Crystal  System  Functional  Remark  Result
β-YF3  P at an interstitial site, with the pure elements as reservoirs  HSE06  a lower state may be missing; not checked against measurements  energy of formation for net charge -3 with the electron chemical potential at the VBM 27.92 eV; energy of formation for net charge -4 with the electron chemical potential at the VBM 37.72 eV; energy of formation for net charge -5 with the electron chemical potential at the VBM 47.73 eV
In-Ga-Zn oxide (amorphous, 1:4:1 metal atomic ratio)  O atom (bonded to 1 In, 2 Ga and 1 Zn at 1.84 to 2.34 Å), defect-free, quenched sample 5  HSE06 on r2SCAN geometries  such values missed their lab check; a learned potential made the glass  C_Q(¹⁷O) -2.68 MHz
Ge-I  S–O defect pair (S_Ge–O_i), in its lowest form at each charge  DD-r2SCAN  -  relaxation volume in charge state 0 15.8 Å^3; minimum dE_f/dε over defect orientations for biaxial tensile strain in the (001) plane, charge state 0 -103 meV/%; upper bound over defect orientations of the formation energy change per unit tensile biaxial strain in the (001) plane, defect charge 0 -86 meV/%; dE_f/dε for uniaxial stress ∥ [110] (ε > 0 in tension, q = 0, min. over orientations) -142 meV/%; rate of change of the formation energy with uniaxial-stress tensile strain along [110], q = 0, highest value over orientations 41 meV/%
m-ZrO2  Ga–La defect pair (Ga_Zr–La_Zr), charge -1, spin 1/2, about C1 symmetry  PBEsol on HSE06 geometries  this charge is never the stable one  sum of Ga atomic spin populations 0.00 electrons; sum of La atomic spin populations 0.02 electrons; sum of O atomic spin populations 1.00 electrons; sum of Zr atomic spin populations -0.02 electrons
reaction Ir(EtCp)(CO)2* → Ir(cyclo[C(CHCH3)CHCHCHCH])(CO)2* + H* on Ir(111) precovered with 1.9 (EtCp) per nm²  1.61 nm² cell  harmonic transition-state theory on r2SCAN+rVV10//rev-vdW-DF2  the same calculation in rev-vdW-DF2 missed its lab check on clean surfaces' barriers; an adsorbate's ring lies on the surface, and has nearly left its metal; may be too fast, as any rise to the separated fragments isn't counted  log10 of the forward rate coefficient in s⁻¹ at 200 °C 8.9; log10 of the forward rate coefficient in s⁻¹ at 300 °C 9.7; log10 of the forward rate coefficient in s⁻¹ at 400 °C 10.2
a-GaZnO (Ga:Zn = 5:1)  O atom (bonded to 3 Ga; 2.81 Å from the defect) at interstitial H (charge -1; as H on metal; nearest metals Ga at 1.5 Å, Ga at 2.5 Å, Ga at 2.8 Å, Ga at 2.9 Å and Ga at 2.9 Å)  r²SCAN  not checked against measurements; a learned potential made the glass; usually not the lowest form at this charge; includes a lasting rearrangement of the glass; without the cell's charged background, about 0.2 eV higher per unit of positive charge; with the core hole its sign may differ  initial-state ΔBE(O 1s) vs. the O mean in the defect-free film 0.36 eV; initial-state chemical shift of the O 1s XPS binding energy from the same atom's defect-free value 0.05 eV
In-Ga-Zn oxide (amorphous, 3:2:1 metal atomic ratio)  In atom (neighbours O at 2.01, 2.05, 2.07, 2.25 and 2.44 Å; nearest metal In at 3.06 Å; 2.28 Å from the defect) at an O vacancy (charge +2; the missing O was bonded to 3 In and 1 Ga; nearest metals In at 2.3 Å, In at 2.4 Å, Ga at 2.4 Å, In at 2.5 Å and Ga at 3.7 Å)  LAK on r2SCAN geometries  such values missed their lab check, which had only other elements; a learned potential made the glass  ¹¹⁵In quadrupole coupling C_Q (eQV_zz/h) -339 MHz; EFG tensor asymmetry 0.63
the aqueous conversion of [TaO(C2H3O2)2(OH)2(H2O)]⁻ (distorted octahedral, singlet, ligand bound by 2 carboxyl O) to [TaO(C2H3O2)2(OH)2]⁻ (pentagonal bipyramidal, singlet, ligand bound by 4 carboxyl O)  balanced by liquid water; ligand, in any protonation state: acetate  ωB97M-V/SMD//B3LYP-D4 with no outer waters  not checked against measurements  standard Gibbs energy change at 25 °C -1.5 kJ/mol